Computed values

PET-MAD-S 1.6 (machine-learned potential) run on ordered In0.5Al0.5N [P3m1, no. 156], +3% [0001] uniaxial strain finished: energy difference ΔE with respect to the unstrained lattice = 10.99 meV atom⁻¹, longitudinal stress in uniaxial tension (+) or compression (−) = 9.215 GPa